Computed values

With LAK on r²SCAN geometries, we obtain for an O vacancy (charge +1; the missing O was bonded to 2 Ga and 1 Zn; nearest metals Ga at 1.8 Å, Ga at 1.8 Å, Zn at 2.4 Å, Ga at 3.9 Å and In at 3.9 Å) in am-InGaZnO4 (remark: not checked against measurements; a learned potential made the glass; this form is never the stable one in HSE06) a standard deviation of the whole ESR pattern from In, Ga and H hyperfine splittings of 40.2 mT, a standard deviation of the whole ESR pattern from In, Ga and H hyperfine splittings (without the nucleus that adds most) of 22.8 mT and a participation ratio of the spin (as a share of a cell of about 170 atoms) of 0.056.